DFT results

LDA run on B1 PbS, +2.25% biaxial strain parallel to (001) finished: lowest Γ-point phonon frequency excluding acoustic modes (imaginary reported as negative) = 17.55 cm-1
PET-OMAD-S (machine-learned potential) run on Hf₃Si₃N₈ (P-6) finished: lowest Γ-point phonon frequency excluding acoustic modes (imaginary reported as negative) = -25.05 cm-1
PBEsol run on WS₃ (Pm-3m), -1.2% biaxial strain parallel to (111) (remark: doubtful) finished: lowest Γ-point phonon frequency excluding acoustic modes (imaginary reported as negative) = 59.45 cm-1
SevenNet-0 (machine-learned potential) run on NbN (I4₁md) finished: lowest Γ-point phonon frequency excluding acoustic modes (imaginary reported as negative) = 152.1 cm-1
LDA run on PtMg₂Li (Fm-3m) finished: lowest Γ-point phonon frequency excluding acoustic modes (imaginary reported as negative) = 168.6 cm-1
MACE-MPA-0 (machine-learned potential) run on ordered MgGe₀.₅Si₀.₅O₃ (R3) finished: lowest Γ-point phonon frequency excluding acoustic modes (imaginary reported as negative) = 228.0 cm-1
PBE run on AlYSi₂O₇ (C2/m) finished: lowest Γ-point phonon frequency excluding acoustic modes (imaginary reported as negative) = 54.64 cm-1
rigid-ion Morse (force field) run on Zn₂MgO₃ (P3m1), +1.5% biaxial strain parallel to (0001) finished: lowest Γ-point phonon frequency excluding acoustic modes (imaginary reported as negative) = 86.60 cm-1
PBEsol run on MgBe₃S₃Se (R3m) finished: lowest Γ-point phonon frequency excluding acoustic modes (imaginary reported as negative) = 54.49 cm-1, mean high-frequency relative permittivity = 5.394, polarization-averaged long-wavelength refractive index = 2.322, birefringence n∥ − n⊥ relative to the optic axis = 0.024
PBE+D3(BJ) run on ordered W₀.₂₅Mo₀.₇₅Se₂ (P-6m2), uniaxial [1-100] strain of +1%, laterally clamped finished: lowest Γ-point phonon frequency excluding acoustic modes (imaginary reported as negative) = 18.94 cm-1, mean high-frequency relative permittivity = 14.00
GFN1-xTB (tight binding) run on ordered In₀.₆Ga₀.₂Al₀.₂N (R3m) finished: lowest Γ-point phonon frequency excluding acoustic modes (imaginary reported as negative) = 46.53 cm-1
PET-OMat-S (machine-learned potential) run on ordered Hf₀.₅Zr₀.₅Ta₀.₅Nb₀.₅O₄ (Cmm2) finished: lowest Γ-point phonon frequency excluding acoustic modes (imaginary reported as negative) = 72.83 cm-1
PBE run on WC-type ZrTe, -0.75% biaxial strain parallel to (0001) finished: lowest Γ-point phonon frequency excluding acoustic modes (imaginary reported as negative) = 198.3 cm-1
PBE run on zinc-blende SiGe (F-43m), +2.4% biaxial strain in the (110) plane finished: lowest Γ-point phonon frequency excluding acoustic modes (imaginary reported as negative) = 377.4 cm-1
PBEsol run on Al₂GaPAs₂ (P3m1) finished: lowest Γ-point phonon frequency excluding acoustic modes (imaginary reported as negative) = 60.15 cm-1, mean high-frequency relative permittivity = 10.29
PBE run on NaYSe2 (R-3m) finished: lowest Γ-point phonon frequency excluding acoustic modes (imaginary reported as negative) = 113.0 cm-1